| Formula | Symmetry | System | Functional | Remark | Result |
|---|---|---|---|---|---|
| rhombohedral SnGaAlI₆ | #146 | -0.5% [11̄00] uniaxial strain | r2SCAN+D3(BJ) | - | unit-cell edge length a 7.364 Å; lattice constant c 23.43 Å; D_calc 4.409 g/cm³; avg. NN distance r_NN 2.627 Å; minimum first-shell coordination distance d_min of I 2.558 Å; longest I bond length in the first coordination shell 2.663 Å |
| TaRhP | P-62m | - | DFT (r2SCAN) | - | unit-cell edge length a 6.238 Å; lattice constant c 3.791 Å; D_calc 12.27 g/cm³; avg. NN distance r_NN 2.395 Å |
| monoclinic CsHBrI | #6 | - | DFT (r2SCAN) | - | unit-cell edge length a 5.846 Å; b-axis lattice constant 4.988 Å; lattice constant c 6.068 Å; D_calc 3.254 g/cm³; avg. NN distance r_NN 2.204 Å; conventional unit cell angle β 100.7 ° |
| MnNiPdSe6 | P312 | - | r2SCAN+rVV10 | not the ground state | unit-cell edge length a 6.267 Å; lattice constant c 5.217 Å; D_calc 6.492 g/cm³; avg. NN distance r_NN 2.425 Å |